Calculated properties

r²SCAN+rVV10//rev-vdW-DF2 gives BHN(C(CH3)(NCH3))(CH3) adsorbed on Ru(0001) (remark: the same calculation in rev-vdW-DF2 missed its lab check) a formation energy (against BH3(g), NH3(g), CH4(g) and H2(g)) of 0.38 eV. RPBE//rev-vdW-DF2 gives Mo(110) with adsorbed Mo(C2H5)F2 (remark: the same calculation in rev-vdW-DF2 missed its lab check) a formation energy (against Mo(s), CH4(g), HF(g) and H2(g)) of 0.32 eV.